Simulation summary

| compound | case | theory | remark | result |
|---|---|---|---|---|
| pristine Ta(110) | surface Ta atom (bonded to 10 Ta, and to Cl of the adsorbate; 0.1 Å above the adsorbate-free surface's top heavy atom; one of 3 alike) beside the adsorbed product of the step SiH2Cl2 → SiH2Cl* + Cl*, surface coverage 0.81 nm⁻² | PBEsol ΔSCF on r2SCAN+rVV10 geometries | its lab check passed, but had no case like this; the product may have lower forms | BE(Ta 4f7/2) relative to the Fermi edge with single-line experimental calibration 22.09 eV; Ta 4f7/2 binding energy shift relative to the substrate peak 0.53 eV |
| clean c-TaN(100) with a distorted structure | surface Ta atom (bonded to 5 N, and to F of the adsorbate; 0.6 Å below the adsorbate-free surface's top heavy atom; one of 3 alike) beside intact adsorbed WF6, surface coverage 0.65 nm⁻² | PBEsol ΔSCF on r2SCAN+rVV10 geometries | its lab check passed, but had no case like this; the thin slab distorts; the surface is metastable, as it has a lower form; a lower magnetic state wasn't used; the slab is probably too thin, so it may be 0.4 eV off; its calibration, in a metal, may not carry over; a bond of the surface opens | BE(Ta 4f7/2) relative to the Fermi edge with single-line experimental calibration 23.93 eV |